Computed values

crystal & symmetry & system & method & average nearest-neighbor outward relaxation at the defect site [Å] & maximum atomic displacement in the host lattice [Å] \\
\hline
Ge3N8Si3 & R-3m & neutral missing nitrogen atom (v_N) (next to 3 Ge and 1 Si), calculated in a cell of 28 atoms & DFT-PBE & 0.003 & 0.030 \\
MoN2Nb & P3m1 & neutral missing molybdenum atom (v_Mo) (site 1 of 2), calculated in a cell of 32 atoms & DFT-PBE & 0.050 & 0.177 \\
O8Si2TaY & I-4m2 & neutral missing oxygen atom (v_O) (site 2 of 2), calculated in a cell of 36 atoms & DFT-PBE & -0.223 & 0.243 \\
MoWN2 & P-6m2 & neutral W-on-Mo antisite, 32-atom cell & DFT-PBEsol & -0.020 & 0.021 \\
Hf9Zr & P-6m2 & neutral missing zirconium atom (v_Zr), calculated in a cell of 40 atoms & DFT-PBEsol & -0.031 & 0.126 \\
Ge3Si2Sn & P3m1 & neutral missing tin atom (v_Sn), calculated in a cell of 24 atoms & DFT-PBEsol & -0.407 & 0.622 \\
As2GaIn3Sb2 & R3m & neutral missing indium atom (v_In) (next to 3 As and 1 Sb), calculated in a cell of 32 atoms & DFT-PBE & -0.321 & 0.570 \\
Mg2Si & Fm-3m & neutral missing magnesium atom (v_Mg), calculated in a cell of 24 atoms & DFT-r2SCAN & 0.050 & 0.126 \\
InS2Tl-II & - & neutral missing indium atom (v_In), calculated in a cell of 28 atoms & DFT-PBEsol & 0.190 & 0.195 \\
Cd3MgS4 & Amm2 & neutral missing sulfur atom (v_S) (next to 4 Cd), calculated in a cell of 32 atoms & DFT-PBE & -0.386 & 0.497 \\
Pd2Si & P31m & neutral palladium-on-silicon antisite defect (Pd_Si) (site 2 of 2), calculated in a cell of 27 atoms & DFT-PBEsol & 0.115 & 0.279 \\
Te-I & - & neutral vacancy (v_Te), (0001)-oriented, in-plane biaxial strain of +1.6%, supercell size 27 atoms & rev-vdW-DF2 & -0.391 & 0.421 \\
H2Mg2O3 & P-3m1 & neutral missing hydrogen atom (v_H), calculated in a cell of 28 atoms & r²SCAN+D3(BJ) & 0.083 & 0.297 \\
CdMgO6Sn2 & R3 & neutral missing magnesium atom (v_Mg), calculated in a cell of 40 atoms & DFT-PBE & 0.133 & 0.163 \\
rock-salt LiBr & Fm-3m & neutral Br-on-Li antisite, 54-atom cell & DFT-PBE & 0.230 & 0.454 \\
Ba2LuNbO6 & Fm-3m & neutral O vacancy, 30-atom cell & DFT-PBE & 0.026 & 0.124 \\
BeFeNiSi & F-43m & neutral missing iron atom (v_Fe), calculated in a cell of 32 atoms & DFT-PBEsol & -0.058 & 0.072 \\
Al3NiRu & I4mm & neutral aluminum-on-nickel antisite defect (Al_Ni), calculated in a cell of 25 atoms & DFT-PBEsol & 0.033 & 0.138 \\
BrPPt & P3m1 & neutral missing phosphorus atom (v_P), calculated in a cell of 27 atoms & r²SCAN+D3(BJ) & 0.115 & 0.294 \\
hexagonal close-packed Re & - & neutral vacancy (v_Re), calculated in a cell of 36 atoms & DFT-PBEsol & -0.024 & 0.037 \\
S3SeWZr & P3m1 & neutral sulfur-on-selenium antisite defect (S_Se), calculated in a cell of 24 atoms & r²SCAN+D3(BJ) & -0.030 & 0.124 \\
Mo4Se7Te & P3m1 & neutral tellurium-on-selenium antisite defect (Te_Se) (site 1 of 7), calculated in a cell of 36 atoms & PBE+D3(BJ) & 0.066 & 0.075 \\
B4NbRe & P-6m2 & neutral missing boron atom (v_B) (site 1 of 6), calculated in a cell of 48 atoms & DFT (LDA) & 0.086 & 0.104 \\
SSeSn4Te2 & P2/m & neutral sulfur-on-tellurium antisite defect (S_Te) (site 1 of 2), 32-atom supercell, -1.5% in-plane biaxial strain, (001)-oriented in the ordered crystal's frame & DFT-PBE & -0.157 & 0.175 \\